DFT results

* CF4 adsorbed on a free monolayer of WS2, coverage 0.72 per nm², intact: r2SCAN+rVV10 shortest non-bonded adsorbate F to surface S distance 3.43 angstrom, largest-magnitude change in C-F bond length on adsorption (signed) -0.001 angstrom